With HSE06, we obtain for Fe₄Zn₃S₉ (P1, no. 1) a calculated minimum direct band gap of 1.65 eV.

Calculations on kotulskite (PdTe) (P63/mmc) with PBEsol+DMFT at 600 K with a fixed double counting yield a magnetic-ion contribution to the states at the poorer edge of the DMFT gap (0 if there is no gap or a wide band sets it) of 0.00 %.

With r2SCAN+rVV10, we obtain for MnCsP (P4/nmm, no. 129) a ΔHf of -0.69 eV/atom.

Calculations on OsMnB₂ (P-6m2, no. 187) with r2SCAN yield a mass density of 11.16 g/cm^3, a formation energy with respect to competing phases of 185 meV per atom, an E_coh of 6.11 eV/atom and an electronic density of states at the Fermi level N(EF) of 0.39 per eV per atom.

Calculations on RuTc₅Sb (P2₁/m, no. 11) with r2SCAN yield a total magnetic moment per atom of 0.00 μB per atom.

With r2SCAN+U, we obtain for ScFeZn₂O₅ (Pnma, no. 62) an atomic volume of 11.6 Å^3/atom.

Calculations on TiBe₂O₄ (C2/c, no. 15) with r2SCAN yield a mass density of 3.68 g/cm^3, a formation energy with respect to competing phases of 101 meV per atom and an E_coh of 6.40 eV/atom.

Calculations on the (001) facet of BaB₂C₄ (C2, no. 5) with r2SCAN yield a vacuum work function of 2.09 eV.

With r2SCAN, we obtain for Zr₅B₄ (Pnma, no. 62) a ΔHf of -0.55 eV/atom.

Calculations on Nb₂Sr (Fd-3m, no. 227) with r2SCAN yield a total magnetic moment per atom of 0.00 μB per atom.

With r2SCAN, we obtain for Zn4HfN4 (Pnnm) an atomic volume of 11.7 Å^3/atom.

Calculations on NiB₃ (P-1, no. 2) with r2SCAN yield a mass density of 4.78 g/cm^3, a formation energy with respect to competing phases of 96 meV per atom, an E_coh of 5.83 eV/atom and an electronic density of states at the Fermi level N(EF) of 0.14 per eV per atom.